Formula & Symmetry & System & measured & Theory & Remark & Result \\
\hline
Tb$_{4}$O$_{4}$(O$_{2}$)Cl$_{2}$ & R$\bar{3}$m & - & - & HSE & 4f levels left out & computed band gap 4.9 eV \\
YPd$_{2}$Cu$_{6}$Au$_{4}$ (001) & Immm & - & - & RPBE & - & adsorption energy of whole CO2 in RPBE -0.68 eV \\
Ta4GaSiB4 & P2/c & (010) surface & - & r²SCAN & - & surface energy 1.4 J/m² \\
ReIr$_{2}$ & Cmcm & - & - & r²SCAN & - & mean energy of a set of vacancies 2.24 eV \\
Ti$_{4}$Re$_{2}$O & Fd$\bar{3}$m & - & - & r²SCAN & - & energy of formation -1.0 eV per atom \\
WAlSi & Fdd2 & - & - & r²SCAN & - & volume 14 Å³ per atom \\
Sc$_{2}$Ti$_{3}$Si$_{4}$ & Pnma & - & - & r²SCAN & the magnetic order is undecided & largest atomic moment 0.38 μB; magnetisation 0.09 T; size of the spin polarisation at Fermi level 17 %; lead of parallel spins over the best other order 4 meV per magnetic atom \\
LuMg$_{2}$AuO$_{4}$ & P$\bar{3}$m1 & - & - & HSEsol & - & energy of formation -2.6 eV per atom \\
La$_{2}$BN$_{3}$ & Cmcm & - & - & HSE & - & computed band gap 0.8 eV \\
AgPaO3 & Pnma & neutral O vacancy & - & r²SCAN & - & change of the net moment by a vacancy 0.00 μB \\
Y3Zr2Sn2Sb & Cmcm & - & - & r²SCAN & - & net moment 0.0 μB per atom \\
Os$_{2}$IrP$_{6}$ & Pnnm & - & - & r²SCAN & - & energy of formation -0.6 eV per atom \\
AgCu$_{2}$O$_{4}$ (10$\bar{1}$) & P2$_{1}$/c & - & - & r²SCAN & - & surface energy 0.6 J/m² \\
TaNi4Be & R3m & - & - & r²SCAN & - & density 10.66 g/cm³; energy above competing phases 49 meV/atom; cohesive energy 5.39 eV/atom; states at Fermi level 0.77 per eV per atom \\
KLuO$_{2}$ & R$\bar{3}$m & - & - & r²SCAN & - & net moment 0.0 μB per atom \\
UBC & I41/amd & - & - & r²SCAN & - & energy of formation -0.5 eV per atom \\
Sc$_{6}$Al$_{2}$N & Fm$\bar{3}$m & - & - & r²SCAN & the magnetic order is undecided & net moment 0.1 μB per atom \\
Ca2HfO4 & Pbca & (110) surface & - & r²SCAN & - & surface energy 1.3 J/m² \\
Sr$_{2}$Fe$_{2}$GeO$_{7}$ & P2$_{1}$ & elements: metals & - & r²SCAN+U & - & energy of the cheapest swap of two unlike atoms 0.26 eV \\
FeAuO$_{3}$ & Pnma & - & - & r²SCAN+U & - & shear modulus 74 GPa; Young's modulus 192 GPa \\
TaNi$_{2}$Te$_{3}$ (10$\bar{1}$) & P2$_{1}$/m & non-spin-polarized & - & r²SCAN+rVV10 & - & work function 4.7 eV \\
U$_{2}$Zr$_{6}$P$_{9}$ & P$\bar{3}$1m & - & - & r²SCAN & - & shear modulus 59 GPa; Young's modulus 149 GPa \\
Ga8Ti8O27S & P1 & - & - & HSE & - & computed band gap with spin-orbit coupling 4.13 eV; density 4.04 g/cm³; energy above competing phases 102 meV/atom \\
SrTa$_{2}$O$_{6}$ & P4/mmm & - & - & r²SCAN & - & net moment 0.0 μB per atom \\
W$_{2}$N & P6$_{3}$/mmc & - & W2N (fcc, Fm-3m): Young's modulus = 388 GPa (N-deficient film, residual compressive stress 1.78 GPa) & r²SCAN & - & shear modulus 141 GPa; Young's modulus 376 GPa \\
CaMnAlO$_{4}$ & Pnma & element: O & - & r²SCAN & - & energy of a vacancy of O in a face 4.69 eV \\
Ba3PbBi4O12 & P1 & - & - & r²SCAN & - & energy of formation -1.8 eV per atom \\
Zr8C5O4 & Immm & (310) surface & - & r²SCAN & - & work function 2.6 eV \\
Nb$_{2}$N$_{3}$ (001) & P$\bar{4}$m2 & - & - & r²SCAN & - & surface energy 1.5 J/m² \\
CsCuZrTe$_{3}$ & Cmcm & - & - & r²SCAN+rVV10 & - & shear modulus 19 GPa; Young's modulus 47 GPa \\
Cs$_{2}$Sr$_{2}$TiTa$_{2}$O$_{10}$ & Fmm2 & - & - & r²SCAN & - & shear modulus 50 GPa; Young's modulus 121 GPa \\
Bi$_{3}$Sc$_{3}$Mo$_{2}$Se$_{13}$ & P312 & - & - & HSE06+D3 & - & computed least direct gap 1.60 eV; computed band gap with spin-orbit coupling 0.85 eV; density 6.58 g/cm³; energy above competing phases 71 meV/atom \\